DFT results

PET-MAD-S 1.6 (machine-learned potential) gives Ag2 Ga1 Sr2(100) (C2/c) (t_film = 20.0 Å) a surface formation energy of 0.62 J m-2.
r2SCAN meta-GGA gives the (110) surface of Ni7Cu3 (C2/m) (10.1 Å film) a surface formation energy of 2.39 J m-2.
vdW-DF3-opt2 predicts that Co3 Sn1 Ta2(10-10) (P6_3/mmc) (t_film = 12.9 Å) (remark: doubtful: it includes the strain energy of another functional's geometry) has a surface formation energy of 3.02 J m-2.
r2SCAN+D3(BJ)+SOC predicts that Cu1 Nb1 Pt1 Rh1(100) (I-4m2) (t_film = 7.8 Å) (remark: doubtful: it includes the strain energy of another functional's geometry) has a surface formation energy of 3.18 J m-2.
HSE06 hybrid DFT predicts that Au1 Ta8(001) (I4/mmm) (t_film = 5.1 Å) (remark: doubtful: it includes the strain energy of another functional's geometry) has a surface formation energy of 2.95 J m-2.
r2SCAN meta-GGA gives Po1 Sc1(11-20) (P6_3/mmc) (t_film = 4.0 Å) a surface formation energy of 0.42 J m-2.
HSE06 hybrid DFT predicts that Ge1 O4 Ti1(100) (I-4m2) (t_film = 5.6 Å) has a surface formation energy of 0.75 J m-2.
PET-OMat-S (machine-learned potential) gives C2 In1 P1 Ti4(11-20) (P-6m2) (t_film = 4.7 Å) a surface formation energy of 2.13 J m-2.